First-principles data

crystal & case & theory & remark & C_Q(¹⁷O) [MHz] \\
\hline
amorphous InGaZnO4 (cooled at 3 K/ps) & O atom (bonded to 1 In, 1 Ga and 2 Zn at 1.86 to 2.17 Å) (the higher in coupling of 2 such), defect-free, quenched sample 1 & HSE06 on r2SCAN geometries & such values missed their lab check; a learned potential made the glass & 2.95 \\